Calculated properties

r2SCAN ΔSCF on r2SCAN+rVV10 geometries gives a surface Hf atom (bonded to 3 O and 5 F, and to N of the adsorbate; 1.6 Å below the adsorbate-free surface's top heavy atom) beside intact adsorbed Zr(NMe2)4 on fluorinated monoclinic HfO2(-111) surface (18.3 F/nm²) (0.76 nm⁻² coverage) (remark: its lab check passed, but had no case like this; the surface is metastable, as it has a lower form; its calibration, in a metal, may not carry over; a bond of the surface opens; less sure, as electrons probably drifted into a level that the hole pulls down; less sure for a transition metal in a compound) a Hf 4f7/2 core ionization energy (relative to the vacuum level of the surface with no adsorbate, calibrated using one experimental peak) of 24.95 eV.